compound & system & theory & remark & result \\
\hline
Zn_Hf defect near the interface between amorphous HfO2 and the amorphous InGaZn4O7 beneath it & z = 1.9 Å into a-HfO2 (z = 0 at interface 2), bonding neighbors: 8 O & HSE06 & one site in one model; a charge may be bound only by the small cell; this method missed its lab check & isotropic O-17 hyperfine coupling of the atom with the most spin (charge state -1) -62.4 MHz \\
O_i near the a-Al2O3/a-InGaZnO4 interface & in the amorphous InGaZnO4 layer, 3.0 Å away from interface 2, 0 state bound to 1 In + 1 O + 1 Zn, -2 state to 1 Al + 2 In + 1 Zn & HSE06 & one site in one model; its depth differs with its charge; this method missed its lab check & isotropic O-17 hyperfine coupling of the atom with the most spin (charge state -1) -41.1 MHz \\
interstitially incorporated O close to where an amorphous Al2O3 film meets bixbyite-phase In2O3(001) & in a-Al2O3 2.7 Å from interface 2, nearest neighbours 1 Al + 1 In + 1 O when q = +2, 2 Al + 2 In when q = -2 & HSE06 & one site in one model; the defect moves or rebonds away from this site; its depth differs with its charge; this method missed its lab check & isotropic O-17 hyperfine coupling of the atom with the most spin (charge state -1) -54.6 MHz \\
O_i near the a-HfO2/a-Al2O3 interface & 1.5 Å deep in the amorphous Al2O3 measured from interface #1, number of bonds: 2 to O for charge +2 e, 2 to Al and 1 to Hf for charge -2 e & HSE06 & one site in one model; this method missed its lab check & isotropic O-17 hyperfine coupling of the atom with the most spin (charge state +1) -57.0 MHz \\
O interstitial near the m-HfO2(001)/a-SiO2 interface & 6.3 Å into the monoclinic HfO2 from interface 1, bonded to 3 Hf + 1 O at charge +2, bonded to 3 Hf at charge -2 & HSE06 & one site in one model; this method missed its lab check & isotropic O-17 hyperfine coupling of the atom with the most spin (charge state +1) -46.5 MHz \\
interstitial F near the interface of amorphous HfO2 on amorphous In3GaZn2O8 & 0.6 Å into the amorphous HfO2 from interface 2, bonded to 1 Hf at charge +1, bonded to 2 Hf at charge -1 & HSE06 & one site in one model; this method missed its lab check & isotropic O-17 hyperfine coupling of the atom with the most spin (charge state 0) -46.1 MHz \\
O_i near the a-Al2O3/a-SiO2 interface & a-SiO2 side, 0.1 Å from interface 2, nearest neighbors 1 Al and 1 O (q = +1), 3 Al (q = -2) & HSE06 & one site in one model; this method missed its lab check & isotropic O-17 hyperfine coupling of the atom with the most spin (charge state +1) -55.6 MHz \\